Calculated properties

crystal & case & method & remark & energy of reactive adsorption from the gas phase, negative for exothermic adsorption [eV] \\
\hline
ClF3 adsorbed on bare wurtzite ZnO(10-10) & coverage 0.75 per nm², reacted: split into F2Cl (on O and Zn) and F (on Zn), 1 Cl-F bond opened & r2SCAN+rVV10 & not checked against measurements; other products may be lower & -3.08 \\
SiMe3Cl adsorbed on GaAs(110), with one OH on each top Ga and one H on each top As & coverage 0.74 per nm², reacted: split into SiC3H9 (on O) and Cl (on Ga), 1 Si-Cl bond opened & RPBE-D3//r2SCAN+rVV10 & not checked against measurements; the surface is metastable, as it has a lower form; other products may be lower & -1.30 \\
CF$_{2}$ adsorbed on GaN(0001) with 3/4 of the surface Ga atoms capped by H & coverage 0.95 per nm², reacted: CHF2 (with H from the surface, on Ga) & HSE06-D3//r2SCAN+rVV10 & not checked against measurements; the slab has an unscreened polarization field; other products may be lower & -2.78 \\
WF$_{6}$ adsorbed on AlN(10$\bar{1}$0) with one NH$_{2}$ on each top Al and one H on each top N & coverage 1.08 per nm², reacted: split into WNH2F5 (with NH2 from the surface, on N) and F (on Al), 1 W-F bond opened & ωB97M-V//r2SCAN+rVV10 & not checked against measurements; other products may be lower & -1.93 \\